Zn2GeSe4 [I-42m, no. 121]; r²SCAN; r2SCAN-calculated ε_inf 6.81
ZnGaPS [R3m, no. 160]; r²SCAN; r2SCAN-calculated ε_inf 7.25
La2O2(O2) [C2/m, no. 12]; r²SCAN; r2SCAN-calculated ε_inf 4.09
Ga3Si2As3 [R3m]; r²SCAN; r2SCAN-calculated ε_inf 12.38